First-principles data

compound & symmetry & case & functional & result & experiment \\
\hline
Zr2InC MAX phase & - & - & revPBE+D3 & a-axis lattice constant 3.320 Å; unit-cell parameter c 14.874 Å & a = 3.34, c = 14.91 Å (MAX phase) \\
defect chalcopyrite ZnGa2Se4 & #82 & using the r²SCAN-relaxed structure & mTASK & computed VBM–CBM gap 3.00 eV & band gap = 2.2 eV (defect chalcopyrite, 298 K, approximate) \\